Calculated properties

The etch step (*Si)2(*SiF)Si• + CH2F2(g) → (*Si)2(*SiF)SiF + CH2F(g) (the dangling bond taking F from CH2F2) on Si(100)(2×1) with two F atoms per dimer (one on each Si) (1.18 nm² cell) was studied in r2SCAN+rVV10, where its zero-point contribution to the activation barrier measured from the adsorbed reactant equals -0.08 eV, its zero-point correction to the barrier measured from the separated reactants equals -0.05 eV, its zero-point energy term in the adsorption energy of the pre-reaction complex equals 0.03 eV and its zero-point correction ΔE_ZPE to the energy of reaction from isolated reactants to isolated products equals -0.15 eV.
The reaction O-Zr(C5H5)(NMe2)2* → O-Zr(C5H5)(NMeCH2)* + HNMe2 (hydrogen transfer between ligands; following O-H* + ZrCp(NMe2)3 → O-Zr(C5H5)(NMe2)2* + HNMe2; the grafted Zr is bonded to one O of the surface) on hydroxylated α-cristobalite SiO₂(101) with 4.9 single silanols per nm² (1.63 nm² cell) was studied in r2SCAN+rVV10, where its zero-point energy difference between transition state and initial state equals -0.14 eV.